Computed values

YGaAl2O6 (R32, #155), R32-ordered, unlike-pair fraction 0%
functional: MACE-MPA-0 (machine-learned potential)
energy relative to the R32 order with 100% unlike pairs: -58.43 meV/atom